Calculated properties

At the r²SCAN on HSE06 geometries level, nitrogen at an interstitial site (N_i) in wurtzite ZnO (P63mc) (charge 0, spin 1/2, about Cs symmetry, nucleus: Zn with 1 N at 1.94 Å and 3 O at 1.97 to 1.99 Å, 1.94 Å from the atom with the most spin) (remark: the isotropic part lacks core polarization) shows an isotropic ⁶⁷Zn hyperfine coupling a of -31.0 MHz and an axial ⁶⁷Zn hyperfine coupling b (A∥ = a + 2b) of -2.10 MHz.